First-principles data

According to transition-state theory on RPBE//r²SCAN+rVV10, the etch step (*O)3Si(NH2) + HCl(g) → (*O)2SiCl(NH2) + *OH (HCl breaking the Si-O back bond) on α-cristobalite SiO2(101) with a surface NH2 density of 4.9 nm⁻² (1.63 nm² cell) (remark: r2SCAN+rVV10 missed its lab check on barriers; a higher saddle may lie on the way; the surface is metastable, as it has a lower form) has a log10 of the rate of crossing the barrier in s⁻¹ (from the gas at 1 Torr, per free site, 25 °C) of -26.8, a log10 of the rate of crossing the barrier in s⁻¹ (from the gas at 1 Torr, per free site, 250 °C) of -14.4 and a log10 of the rate of crossing the barrier in s⁻¹ (from the gas at 1 Torr, per free site, 600 °C) of -7.8. According to transition-state theory on HSE06-D3(BJ)//r²SCAN+rVV10, the reaction H(g) + H* → H2(g) (abstraction by a radical) at a surface N atom on H-covered InN(000-1) (H on three top atoms in four, 1.30 nm² cell) (remark: r2SCAN+rVV10 missed its lab check on barriers; a lower path may exist) has a log10 of the rate of crossing the barrier in s⁻¹ (from the gas at 1 Torr, per free site, 400 °C) of 3.3, a log10 of the rate of crossing the barrier in s⁻¹ (from the gas at 1 Torr, per free site, 550 °C) of 3.8 and a log10 of the rate of crossing the barrier in s⁻¹ (from the gas at 1 Torr, per free site, 700 °C) of 4.1. According to transition-state theory on r²SCAN+rVV10, the etch step Br2(g) → Br (on a further H) + Br (on a further Si), with the surface's Si-Si and Si-H parted, which frees HBr, with the surface's Si-H formed (the first reaction of Br2 near the Si-Si back bond of (*Si)2SiBr2; once the site has reacted with 1 HBr) on Si(111) with one H on each top Si atom (1.15 nm² cell) (remark: this method missed its lab check on barriers; another bond may react more easily) has a log10 of the rate of crossing the barrier in s⁻¹ (from the gas at 1 Torr, per free site, 25 °C) of -5.3, a log10 of the rate of crossing the barrier in s⁻¹ (from the gas at 1 Torr, per free site, 250 °C) of -2.2, a log10 of the rate of crossing the barrier in s⁻¹ (from the gas at 1 Torr, per free site, 600 °C) of -0.5, a log10 of the rate constant of crossing the barrier in s⁻¹ (from the adsorbed state, 25 °C) of -1.0, a log10 of the rate constant of crossing the barrier in s⁻¹ (from the adsorbed state, 250 °C) of 4.6 and a log10 of the rate constant of crossing the barrier in s⁻¹ (from the adsorbed state, 600 °C) of 7.6. At the transition-state theory on RPBE//r²SCAN+rVV10 level, the etch step (*Ge)3Ge(NH2) + H2O(g) → (*Ge)2Ge(NH2)(OH) + *GeH (H2O breaking the Ge-Ge back bond) on Ge(111), with one H on each top Ge atom (1.25 nm² cell) (remark: r2SCAN+rVV10 missed its lab check on barriers) shows a log10 of the rate of crossing the barrier in s⁻¹ (from the gas at 1 Torr, per free site, 25 °C) of -36.2, a log10 of the rate of crossing the barrier in s⁻¹ (from the gas at 1 Torr, per free site, 250 °C) of -19.9 and a log10 of the rate of crossing the barrier in s⁻¹ (from the gas at 1 Torr, per free site, 600 °C) of -11.1. At the transition-state theory on rev-vdW-DF2//r²SCAN+rVV10 level, the reaction Zn(C2H5)2(g) + H* → ZnC2H5* + C2H6(g) (exchange with a surface group; the molecule's C atom bonds to the surface group's H atom, and the rest of the molecule stays on the surface) at a surface N atom on AlN(000-1) covered with H (H on three top atoms in four, 1.00 nm² cell) (remark: not checked against measurements) shows a log10 of the rate of crossing the barrier in s⁻¹ (from the gas at 1 Torr, per free site, 1100 °C) of 1.2, a log10 of the rate of crossing the barrier in s⁻¹ (from the gas at 1 Torr, per free site, 1350 °C) of 1.3, a log10 of the rate of crossing the barrier in s⁻¹ (from the gas at 1 Torr, per free site, 1600 °C) of 1.4, a log10 of the rate constant of crossing the barrier in s⁻¹ (from the adsorbed state, 1100 °C) of 9.6, a log10 of the rate constant of crossing the barrier in s⁻¹ (from the adsorbed state, 1350 °C) of 10.1 and a log10 of the rate constant of crossing the barrier in s⁻¹ (from the adsorbed state, 1600 °C) of 10.5. According to transition-state theory on r²SCAN+rVV10, the reaction PH3(g) + CH3* → PH2* + CH4(g) (exchange with a surface group; the molecule's H atom bonds to the surface group's C atom, and the rest of the molecule stays on the surface) at a surface In atom at the trench's edge on otherwise clean InAs(001)-β2(2×4) (a neighbouring As bears H, 2.96 nm² cell) (remark: not checked against measurements) has a log10 of the rate of crossing the barrier in s⁻¹ (from the gas at 1 Torr, per free site, 400 °C) of -1.6, a log10 of the rate of crossing the barrier in s⁻¹ (from the gas at 1 Torr, per free site, 550 °C) of -0.9, a log10 of the rate of crossing the barrier in s⁻¹ (from the gas at 1 Torr, per free site, 700 °C) of -0.4, a log10 of the rate constant of crossing the barrier in s⁻¹ (from the adsorbed state, 400 °C) of 4.1, a log10 of the rate constant of crossing the barrier in s⁻¹ (from the adsorbed state, 550 °C) of 5.5 and a log10 of the rate constant of crossing the barrier in s⁻¹ (from the adsorbed state, 700 °C) of 6.6. At the transition-state theory on HSE06-D3(BJ)//r²SCAN+rVV10 level, the etch step *GaF + *NH + HF(g) → *GaF-F + *NH-H (HF splitting its H-F bond over GaF and NH) on (10-10) face of GaN with one F adsorbed on each topmost Ga site and one H on each topmost N site (0.99 nm² cell) (remark: not checked against measurements) shows a log10 of the rate of crossing the barrier in s⁻¹ (from the gas at 1 Torr, per free site, 25 °C) of -19.5, a log10 of the rate of crossing the barrier in s⁻¹ (from the gas at 1 Torr, per free site, 250 °C) of -10.2, a log10 of the rate of crossing the barrier in s⁻¹ (from the gas at 1 Torr, per free site, 600 °C) of -5.2, a log10 of the rate constant of crossing the barrier in s⁻¹ (from the adsorbed state, 25 °C) of -17.8, a log10 of the rate constant of crossing the barrier in s⁻¹ (from the adsorbed state, 250 °C) of -5.0 and a log10 of the rate constant of crossing the barrier in s⁻¹ (from the adsorbed state, 600 °C) of 1.8. According to transition-state theory on rev-vdW-DF2//r²SCAN+rVV10, the ligand transfer F* + GeCl4 → Cl* + GeFCl3, which hands Cl to a top Al atom (originally bonded to 4 F and 2 O) on amorphous AlOF (1.39 nm² cell) (remark: r2SCAN+rVV10 missed its lab check on barriers; one site of one small amorphous model; the starting site has a lower form) has a log10 of the rate of crossing the barrier in s⁻¹ (from the gas at 1 Torr, per free site, 150 °C) of -6.4, a log10 of the rate of crossing the barrier in s⁻¹ (from the gas at 1 Torr, per free site, 250 °C) of -5.0, a log10 of the rate of crossing the barrier in s⁻¹ (from the gas at 1 Torr, per free site, 350 °C) of -4.1, a log10 of the rate constant of crossing the barrier in s⁻¹ (from the adsorbed state, 150 °C) of 0.5, a log10 of the rate constant of crossing the barrier in s⁻¹ (from the adsorbed state, 250 °C) of 2.7 and a log10 of the rate constant of crossing the barrier in s⁻¹ (from the adsorbed state, 350 °C) of 4.1. At the transition-state theory on rev-vdW-DF2//r²SCAN+rVV10 level, the reaction O-ZnMe* + H2O → O-Zn(OH)* + CH4 (co-reactant's ligand exchange; following O-H* + ZnMe2 → O-ZnMe* + CH4; the grafted Zn is bonded to one O and one OH of the surface) on hydroxylated wurtzite ZnO(0001), OH_br density = 5.6 nm⁻² (br = bridging) (1.08 nm² cell) (remark: r2SCAN+rVV10 missed its lab check on barriers; a lower path may exist; the barrier may be largely the molecule's release from another site; the polar slab has an unscreened field) shows a log10 of the rate of crossing the barrier in s⁻¹ (from the gas at 1 Torr, per free site, 200 °C) of -1.3, a log10 of the rate of crossing the barrier in s⁻¹ (from the gas at 1 Torr, per free site, 300 °C) of -0.8, a log10 of the rate of crossing the barrier in s⁻¹ (from the gas at 1 Torr, per free site, 400 °C) of -0.5, a log10 of the rate constant of crossing the barrier in s⁻¹ (from the adsorbed state, 100 °C) of -3.9, a log10 of the rate constant of crossing the barrier in s⁻¹ (from the adsorbed state, 200 °C) of -0.4 and a log10 of the rate constant of crossing the barrier in s⁻¹ (from the adsorbed state, 300 °C) of 1.9. According to transition-state theory on RPBE//r²SCAN+rVV10, the etch step CF3I(g) → CF3 (on 2 Mg and 1 O) + I (on 2 Mg), with the surface's Mg-O parted (CF3I breaking its C-I bond) on (100) face of MgO with no preadsorbed species (1.41 nm² cell) (remark: not checked against measurements; a lower path may exist) has a log10 of the rate of crossing the barrier in s⁻¹ (from the gas at 1 Torr, per free site, 25 °C) of -42.0, a log10 of the rate of crossing the barrier in s⁻¹ (from the gas at 1 Torr, per free site, 250 °C) of -23.4 and a log10 of the rate of crossing the barrier in s⁻¹ (from the gas at 1 Torr, per free site, 600 °C) of -13.3. According to transition-state theory on r²SCAN+rVV10, the reaction O-H* + SiBr4 → O-SiBr3* + HBr (first ligand exchange) on hydroxylated monoclinic HfO2(-111), with 2.3 terminal OH and 2.3 bridging OH per nm² (1.31 nm² cell) (remark: this method missed its lab check on barriers; a higher saddle may lie on the way; a lower path may exist) has a log10 of the rate of crossing the barrier in s⁻¹ (from the gas at 1 Torr, per free site, 400 °C) of 2.2, a log10 of the rate constant of crossing the barrier in s⁻¹ (from the adsorbed state, 100 °C) of -5.1, a log10 of the rate constant of crossing the barrier in s⁻¹ (from the adsorbed state, 200 °C) of -1.2, a log10 of the rate constant of crossing the barrier in s⁻¹ (from the adsorbed state, 300 °C) of 1.4 and a log10 of the rate constant of crossing the barrier in s⁻¹ (from the adsorbed state, 400 °C) of 3.2. According to transition-state theory on r²SCAN+rVV10, the reaction Si2H6(g) → SiH3* + SiH3* (dissociative adsorption; SiH3 goes to the Ge atom and SiH3 to the Sn atom) at neighbouring atoms of two dimers in one row (bare Ge and bare Sn) on hydrogen-passivated (2×1) reconstruction of the germanium (001) surface, outside the reaction site (2.56 nm² cell) (remark: this method missed its lab check on barriers; a lower path may exist) has a log10 of the rate of crossing the barrier in s⁻¹ (from the gas at 1 Torr, per free site, 300 °C) of 0.1, a log10 of the rate of crossing the barrier in s⁻¹ (from the gas at 1 Torr, per free site, 400 °C) of 0.3, a log10 of the rate of crossing the barrier in s⁻¹ (from the gas at 1 Torr, per free site, 500 °C) of 0.4, a log10 of the rate constant of crossing the barrier in s⁻¹ (from the adsorbed state, 300 °C) of 6.9, a log10 of the rate constant of crossing the barrier in s⁻¹ (from the adsorbed state, 400 °C) of 7.6 and a log10 of the rate constant of crossing the barrier in s⁻¹ (from the adsorbed state, 500 °C) of 8.1.